Simulation summary

compound & symmetry & system & functional & remark & result \\
\hline
cubic GdPt$_{3}$ & Pm$\bar{3}$m & - & GGA-PBE & - & density of states within about 0.2 eV of the Fermi energy 0.660 states/eV per atom; average Fermi velocity 4.144 10⁵ m/s; spin polarization around the Fermi energy -2.24 %; maximum site-projected spin moment 6.957 Bohr magnetons \\
hexagonal Pd$_{2}$Ga & P$\bar{6}$2m & on the lattice of Ag2Ga & GGA-PBE & - & density of states within about 0.2 eV of the Fermi energy 0.466 states/eV per atom \\
tetragonal Si$_{2}$CGe & P$\bar{4}$m2 & -2% biaxial strain in the (001) plane & SCAN & - & density of states within about 0.2 eV of the Fermi energy 0.219 states/eV per atom \\
NaFeAs & P4/nmm & +2.4% biaxial strain in the (001) plane, other dimensions held & MS2 & - & density of states within about 0.2 eV of the Fermi energy 0.461 states/eV per atom \\
orthorhombic CSi$_{5}$ & Imm2 & at 2 GPa & GGA-PBEsol & - & density of states within about 0.2 eV of the Fermi energy 0.082 states/eV per atom \\
PbGe & F-43m & - & r²SCAN & - & density of states within about 0.2 eV of the Fermi energy 0.135 states/eV per atom \\
hexagonal Cu$_{2}$Bi & P6$_{3}$/mmc & at 6 GPa & GGA-PBEsol & - & density of states within about 0.2 eV of the Fermi energy 0.368 states/eV per atom \\
rhombohedral Hf$_{2}$NbN$_{2}$ & R3m & on the lattice of Hf2ZrN2 & r²SCAN & doubtful: the average over energy may be far from the value at the Fermi level itself, and can even change the other way & density of states within about 0.2 eV of the Fermi energy 0.378 states/eV per atom \\